Computed values

A C atom (in a molecule with no bond to the surface; bonded to 2 H and 2 C; 2.4 Å above the adsorbate-free surface's top heavy atom) of intact adsorbed Ru(EtCp)2 on amorphous Si₃N₄ bearing 4.3 NH₂ groups and 4.3 NH groups per square nanometer (θ = 0.86 nm⁻²) was studied in PBEsol ΔSCF on r2SCAN+rVV10 geometries (remark: not checked against measurements; one small patch, and a learned potential made the glass; the surface is metastable, as it has a lower form), where its core-level C 1s binding-energy shift (relative to C bonded to 2 H and 2 C in gaseous Ru(EtCp)2) equals -0.94 eV.
Within r2SCAN ΔSCF on r2SCAN+rVV10 geometries, a C atom (bonded to 3 H and Al; one of 2 alike) of intact adsorbed AlMe2Cl on a-SiO₂ (4.1 F/nm²) (θ = 0.69 nm⁻²) (remark: not checked against measurements; one small patch, and a learned potential made the glass; the surface is metastable, as it has a lower form; at best metastable, as a reacted form is lower) is found to have a C 1s XPS chemical shift vs. gas-phase Al(CH3)2Cl (its C bonded to 3 H and Al) of -0.90 eV, an initial-state contribution to the C 1s core-level shift relative to C bonded to 3 H and Al in gaseous AlMe2Cl of -0.34 eV and a screening contribution to the C 1s CLS relative to gas-phase DMACl (C bonded to 3 H and Al) of -0.56 eV.
Within HSE06 ΔSCF on r2SCAN+rVV10 geometries, a C atom (in C12H10Co2O6; bonded to O and Co; one of 3 alike) of reacted dicobalt hexacarbonyl tert-butylacetylene (rearranged) on bare (101̄0) face of AlN (θ = 0.59 nm⁻²) (remark: not checked against measurements; other products may be lower; less sure, as electrons probably drifted into a level that the hole pulls down) is found to have a core-level C 1s binding-energy shift (relative to C bonded to O and Co in gaseous CCTBA, a mean over 6 such atoms) of -0.75 eV.
A C atom (in C7H12NOZr; bonded to 3 H and N; one of 2 alike) of the adsorbed product of the step O-Zr(C5H5)(NMe2)2* + H2O → O-Zr(C5H5)(NMe2)(OH)* + HNMe2 (earlier: ZrCp(NMe2)3 binds at O-H and loses NMe2 as HNMe2) on hydroxyl-terminated hexagonal La₂O₃(0001) with a surface OH density of 10.0 nm⁻² (θ = 0.83 nm⁻²) was studied in PBEsol ΔSCF on r2SCAN+rVV10 geometries (remark: not checked against measurements; one of several forms of this termination; the surface is metastable, as it has a lower form; the product may have lower forms; a little less sure, as it converged slowly), where its ΔEB(C 1s) vs. gas-phase CpZr[N(CH3)2]3 (C bonded to 3 H and N) equals -1.69 eV.
Within PBEsol ΔSCF on r2SCAN+rVV10 geometries, a C atom (in C4H11NSi; bonded to 2 H, N and C, and to Mo of the surface) of reacted SiH3(NEt2) (split into C4H11NSi (on Mo) and 2 × H (on Mo)) on bare Mo(110) surface (θ = 0.89 nm⁻²) (remark: not checked against measurements; other products may be lower) is found to have a core-level C 1s binding-energy shift (relative to C bonded to 2 H, N and C in gaseous SiH3(NEt2), after adding the adsorbate-free surface's work function) of -0.64 eV.
Within r2SCAN ΔSCF, the As-Mg pair (As_C–Mg_C) in cubic diamond (C) (charge +1, atom: C with 3 C at 1.48 to 1.65 Å, 1 Mg at 1.84 Å and 1 As at 2.32 Å, 1.8 Å from the defect) (remark: such values missed their lab check; one k-point can split like atoms by about 0.3 eV) is found to have a C 1s binding energy shift with respect to the pristine bulk of -0.85 eV, an initial-state component of the carbon 1s XPS chemical shift, referenced to the defect-free host of -0.26 eV and a final-state contribution to the C 1s core-level shift relative to the perfect crystal of -0.59 eV.
Within r2SCAN ΔSCF on r2SCAN+rVV10 geometries, a C atom (in C2H5; bonded to 2 H and C, and to Ge of the surface) of reacted AlEt3 (split into C4H10Al (on Ge) and C2H5 (on Ge)) on bare Ge(100), with buckled dimers (p(2×2)) (coverage 0.78 per nm²) (remark: not checked against measurements; other products may be lower) is found to have a ΔBE(C 1s) vs. C bonded to 2 H, C and Al in AlEt3(g) of -0.72 eV, a C 1s initial-state shift vs. C bonded to 2 H, C and Al in gas-phase AlEt3 of 1.40 eV and a core-hole screening contribution to the C 1s BE shift, referenced to C bonded to 2 H, C and Al in gaseous Al(C2H5)3 of -2.12 eV.
Within r2SCAN ΔSCF on r2SCAN+rVV10 geometries, a C atom (bonded to H and 2 C, and to Ir of the surface; C-C 1.48 to 1.51 Å, C-surface Ir 2.10 Å; one of 2 alike) of intact adsorbed (1,3-cyclohexadiene)(methylcyclopentadienyl)iridium on bare Ir(111) (coverage 0.98 per nm²) (remark: not checked against measurements; partly dissociated, with a bond stretched by over 18%) is found to have a core-level C 1s binding-energy shift (relative to C bonded to H, 2 C and Ir in gaseous Ir(MeCp)(chd), C-C 1.42 to 1.43 Å, C-Ir 2.27 Å, after adding the adsorbate-free surface's work function) of -0.95 eV, an initial-state part of the C 1s shift (relative to C bonded to H, 2 C and Ir in gaseous Ir(MeCp)(chd), C-C 1.42 to 1.43 Å, C-Ir 2.27 Å, after adding the adsorbate-free surface's work function) of 1.37 eV and a final-state (screening) part of the C 1s shift (relative to C bonded to H, 2 C and Ir in gaseous Ir(MeCp)(chd), C-C 1.42 to 1.43 Å, C-Ir 2.27 Å, after adding the adsorbate-free surface's work function) of -2.32 eV.